First-principles data

[HSE06+D3(BJ)] C2H6N10S2 (#2), at p = 6 GPa (remark: without LO-TO splitting): top optical phonon = 3215 cm⁻¹
[GGA-PBEsol] MoPO5 (#15) (remark: without LO-TO splitting): top optical phonon = 1044 cm⁻¹
[CHGNet 0.3.0+D3(BJ) (machine-learned potential)] MgP2O6 (C2/m) (remark: without LO-TO splitting): top optical phonon = 1230 cm⁻¹
[MACE-MPA-0+D3(BJ) (machine-learned potential)] Mg2AgAlSe4 (I-42m) (remark: without LO-TO splitting): top optical phonon = 348 cm⁻¹
[PET-OMat-S (machine-learned potential)] Co3MoSi5 (#119) (remark: without LO-TO splitting): top optical phonon = 375 cm⁻¹
[PET-OMat-S+D3(BJ) (machine-learned potential)] MgBa5Te5S (#8) (remark: without LO-TO splitting): top optical phonon = 221 cm⁻¹
[PET-OMat-S (machine-learned potential)] WMo3TiC5 (Amm2) (remark: without LO-TO splitting): top optical phonon = 653 cm⁻¹
[rVV10] C10H18Br2N4S2Sn (#2), at p = 0.5 GPa (remark: without LO-TO splitting): top optical phonon = 3308 cm⁻¹
[GGA-PBEsol] Hf2Cu2GaSiAs2 (P-4m2) (remark: without LO-TO splitting): top optical phonon = 282 cm⁻¹
[PET-OMat-S (machine-learned potential)] Ni3Co3WTa (#38) (remark: without LO-TO splitting): top optical phonon = 284 cm⁻¹
[HSE06+D3(BJ)] C6H12N4O8Ge (P-1) (remark: doubtful: the cell isn't fully relaxed; without LO-TO splitting): top optical phonon = 3382 cm⁻¹
[GGA-PBEsol] GaMn2Ti (#123) (remark: doubtful; without LO-TO splitting): top optical phonon = 297 cm⁻¹